Computed values

| formula | space group | system | method | remark | result |
|---|---|---|---|---|---|
| wurtzite GaN | P63mc | Si on N's site, charge 0, spin 1/2, about C1 symmetry, nucleus: N with 4 Ga at 1.93 to 1.97 Å, 3.26 Å from the atom with the most spin | DD-PBE0 on HSE06 geometries | - | isotropic ¹⁴N hyperfine coupling a 11.3 MHz; axial ¹⁴N hyperfine coupling b (A∥ = a + 2b) 3.86 MHz; quadrupole coupling eQVzz/h of ¹⁴N 0.34 MHz; net spin on the atom (in its Voronoi cell) 0.073 electrons |
| Si2N2O (disilicon dinitride oxide) | Cmc21, No. 36 | vacancy–fluorine defect pair (VSi–FO), charge -2, spin 1/2, about C1 symmetry, nucleus: N with 2 Si at 1.62 Å, 3.11 Å from the atom with the most spin | PBEsol on HSE06 geometries | - | isotropic ¹⁴N hyperfine coupling a 11.2 MHz; axial ¹⁴N hyperfine coupling b (A∥ = a + 2b) 2.94 MHz; net spin on the atom (in its Voronoi cell) 0.066 electrons |
| β-trisilicon tetranitride | - | carbon-for-silicon substitution (CSi), charge +1, spin 1/2, about Cs symmetry, nucleus: N with 3 Si at 1.73 Å, 2.8 Å from the atom with the most spin, mean of 2 alike | r2SCAN on HSE06 geometries | in a test radical the isotropic part was over 25% off the all-electron value | isotropic ¹⁴N hyperfine coupling a 1.42 MHz; axial ¹⁴N hyperfine coupling b (A∥ = a + 2b) 1.22 MHz |
| AlN (aluminium nitride) | - | germanium-for-nitrogen substitution (GeN), charge +2, spin 3/2, about C3v symmetry, nucleus: N with 4 Al at 1.84 to 1.90 Å, 3.37 Å from the atom with the most spin, mean of 3 alike | PBEsol on HSE06 geometries | - | isotropic ¹⁴N hyperfine coupling a 2.11 MHz; axial ¹⁴N hyperfine coupling b (A∥ = a + 2b) 0.92 MHz; quadrupole coupling eQVzz/h of ¹⁴N 0.20 MHz; net spin on the atom (in its Voronoi cell) 0.052 electrons |
| h-BN | P63/mmc | vacancy of N next to interstitial H, at the measured lattice, charge +1, spin 1/2, about Cs symmetry, nucleus: N with 3 B at 1.39 to 1.47 Å, 1.39 Å from the atom with the most spin, mean of 2 alike | PBEsol on HSE06 geometries | this charge is never the stable one | isotropic ¹⁴N hyperfine coupling a 8.03 MHz; axial ¹⁴N hyperfine coupling b (A∥ = a + 2b) 1.95 MHz; quadrupole coupling eQVzz/h of ¹⁴N 0.32 MHz; net spin on the atom (in its Voronoi cell) 0.024 electrons |
| α-quartz silicon(IV) oxide | P3221, No. 154 | nitrogen–aluminum defect pair (NO–AlSi), charge +1, spin 1/2, about C1 symmetry, nucleus: N with 1 O at 1.34 Å, 1 Si at 1.82 Å and 1 Al at 1.92 Å, part of the defect and with the most spin | r2SCAN on HSE06 geometries | in a test radical the isotropic part was over 25% off the all-electron value | isotropic ¹⁴N hyperfine coupling a 53.4 MHz; axial ¹⁴N hyperfine coupling b (A∥ = a + 2b) 35.9 MHz |
| ZnO (zinc monoxide) | - | nitrogen–nitrogen defect pair (NO–NO), charge -1, spin 1/2, about Cs symmetry, nucleus: N with 4 Zn at 1.93 to 1.96 Å, part of the defect and with the most spin, mean of 2 alike | PBEsol on HSE06 geometries | - | isotropic ¹⁴N hyperfine coupling a 13.8 MHz; axial ¹⁴N hyperfine coupling b (A∥ = a + 2b) 15.2 MHz; quadrupole coupling eQVzz/h of ¹⁴N 2.40 MHz; net spin on the atom (in its Voronoi cell) 0.318 electrons |
| α-Al2O3 | R-3c | interstitial N, charge +2, spin 1/2, about C1 symmetry, nucleus: N with 2 O at 1.33 to 1.37 Å and 1 Al at 1.92 Å, part of the defect and with the most spin | PBEsol on HSE06 geometries | a lower, rearranged state exists | isotropic ¹⁴N hyperfine coupling a 32.7 MHz; axial ¹⁴N hyperfine coupling b (A∥ = a + 2b) 38.6 MHz; quadrupole coupling eQVzz/h of ¹⁴N 5.29 MHz; net spin on the atom (in its Voronoi cell) 0.605 electrons |
| monoclinic hafnium(IV) oxide | P21/c, No. 14 | nitrogen–aluminum defect pair (NO–AlHf), charge +1, spin 1/2, on the O site with 3 Hf at a mean 2.08 Å, about C1 symmetry, nucleus: N with 1 O at 1.37 Å, 1 Al at 1.88 Å and 1 Hf at 2.14 Å, part of the defect and with the most spin | PBEsol on HSE06 geometries | this charge is never the stable one | isotropic ¹⁴N hyperfine coupling a 21.6 MHz; axial ¹⁴N hyperfine coupling b (A∥ = a + 2b) 36.7 MHz; quadrupole coupling eQVzz/h of ¹⁴N -5.58 MHz; net spin on the atom (in its Voronoi cell) 0.683 electrons |